crystal & space group & case & functional & result & observed \\
\hline
LaYCN2O2 & P3m1 & at 15 GPa & HISS+SOC & calculated E$_{g}$^dir 5.831 eV & - \\
4H-ZnS & P63mc & -1.2% uniaxial strain along [11-20] & LDA & calculated E$_{g}$^dir 2.373 eV & unstrained ZnS (4H, P63mc): band gap = 3.85 eV \\
MgPb$_{3}$Sn$_{2}$Te$_{6}$ & C2/m & - & PBEsol0+SOC & calculated E$_{g}$^dir 0.892 eV & - \\
Ba$_{2}$Lu$_{2}$O$_{5}$ & P4/mmm & (001) plane strained biaxially by +1.5% & HSE06 & calculated E$_{g}$^dir 3.433 eV & - \\
CdSiN$_{2}$ & I$\bar{4}$2d & - & HSE06 & calculated E$_{g}$^dir 3.619 eV & - \\
SnSiO4 & I-4 & +4.5% biaxial strain in the (001) plane, other dimensions held & DD-r²SCANH & calculated E$_{g}$^dir 7.947 eV & - \\
RbPCl6 & C2/m & - & r2SCAN & calculated E$_{g}$^dir 2.246 eV & - \\
CdBeZn$_{2}$S$_{4}$ & P3m1 & - & LC-ωPBE & calculated E$_{g}$^dir 8.050 eV; arithmetic mean of the Voigt and Reuss shear moduli 34.32 GPa; Young's modulus (Voigt–Reuss–Hill average) 90.62 GPa; single-crystal elastic constant C11 123.5 GPa; single-crystal elastic constant C12 59.76 GPa; single-crystal elastic constant C13 53.48 GPa & - \\
BiSbIn$_{2}$O$_{6}$ & Pmn2$_{1}$ & uniaxial strain ε = +2% along [001] & DD-RSH-CAM+SOC & calculated E$_{g}$^dir 3.514 eV & - \\
tungsten dinitride (WN$_{2}$) & Fd$\bar{3}$m & - & M11-L & calculated E$_{g}$^dir 1.277 eV & - \\
Sc$_{2}$AlN$_{3}$ & I4/mmm & - & PBE0 & calculated E$_{g}$^dir 2.188 eV & - \\
MgZn$_{3}$Se$_{2}$Te$_{2}$ & P3m1 & - & r2SCAN & calculated E$_{g}$^dir 0.982 eV & - \\
ordered GaSb$_{0.4}$As$_{0.6}$ & I$\bar{4}$m2 & - & B1WC & calculated E$_{g}$^dir 0.744 eV & GaSb0.4As0.6 (alloy, F-43m): band gap = 0.95 eV (298 K, E0 transition; flash-evaporated films and bulk samples, optical measurement) \\
CsCd4P2As & P4/mmm & on the lattice of CsMg4P2As & LDA (VWN) & calculated E$_{g}$^dir 0.347 eV & - \\
KLi$_{2}$PS$_{4}$ & I$\bar{4}$2m & - & AK13 & calculated E$_{g}$^dir 3.725 eV & - \\
MgCuP & P6$_{3}$mc & - & PBE0 & calculated E$_{g}$^dir 1.888 eV & - \\
MgInAlTe$_{4}$ & I$\bar{4}$ & uniaxial strain ε = +2% along [100] & r²SCAN+SOC & calculated E$_{g}$^dir 1.801 eV & - \\
ordered GaAs$_{0.25}$Sb$_{0.75}$ & P$\bar{4}$m2 & lattice fixed to that of Al$_{4}$AsSb$_{3}$ & SCAN0 & calculated E$_{g}$^dir 1.084 eV & unstrained GaAs0.25Sb0.75 (alloy, F-43m): band gap = 0.68 eV (polycrystal, 300 K, optical) \\
ordered Mg$_{0.75}$Hg$_{0.25}$Te & Pm & lattice fixed to that of Cd$_{3}$HgTe$_{4}$ & evGW0@r²SCAN & calculated E$_{g}$^dir 2.118 eV & - \\
ZnBiAsSe & R3m & - & r2SCAN & calculated E$_{g}$^dir 0.562 eV & - \\
In$_{6}$As$_{5}$Sb & P3m1 & - & M06-2X & calculated E$_{g}$^dir 2.308 eV & - \\
Bi$_{5}$SbWO$_{12}$ & P1 & - & HSE06 & calculated E$_{g}$^dir 3.418 eV & - \\
ordered Rb$_{0.5}$Na$_{1.5}$Te & P$\bar{3}$m1 & lattice fixed to that of RbAg$_{3}$Te$_{2}$ & HSE06 & calculated E$_{g}$^dir 1.795 eV & - \\
KAuSe2 & P4/mbm & -3% biaxial strain in the (100) plane & LDA & calculated E$_{g}$^dir 0.993 eV & - \\